Computed values

Compound & System & Functional & Remark & Stable charge across the gap of Si0.75Ge0.25 [e] \\
\hline
interstitial O near the SiO$_{2}$/Si$_{0.75}$Ge$_{0.25}$(110) interface, with Si$_{0.75}$Ge$_{0.25}$ strained to match Si & 9.2 Å into the Si0.75Ge0.25 from interface 2, bonded to 2 Si at charge 0 & TASK & one site in one model; shallow levels aren't counted & 0.00 \\
Sb on Si's site near the interface of pseudomorphic Si0.75Ge0.25 on Si(001) & 2.1 Å into the Si0.75Ge0.25 from interface 1, at a site bonded to 4 Si & HISS & one site in one model; shallow levels aren't counted & 1 \\